DFT results

Rb₆SnBr₈ (R-3)
functional: r2SCAN+rVV10
rubidium electric field gradient (V_zz): 1.53 ×10²¹ V/m²
asymmetry parameter η of the Rb EFG tensor: 0.97
modulus of the rubidium nuclear quadrupole coupling e²Qq/h: 4.95 MHz
highest pure quadrupole resonance frequency of rubidium: 2.84 MHz
tin electric field gradient (V_zz): 0.68 ×10²¹ V/m²
asymmetry parameter η of the Sn EFG tensor: 0.00

HfTiAl₂ (P4/mmm)
functional: r²SCAN
remark: metallic, and in good metals electrons carry most of the heat
κ_e (Wiedemann–Franz, 300 K): 40 W/(m K)
bulk/shear modulus ratio: 1.61
longitudinal sound velocity v_L: 5.68 km s⁻¹
v_t: 3.31 km s⁻¹
Debye-averaged speed of sound: 3.67 km s⁻¹
Debye temp.: 422 K
minimum lattice thermal conductivity: 1.0 W/(m K)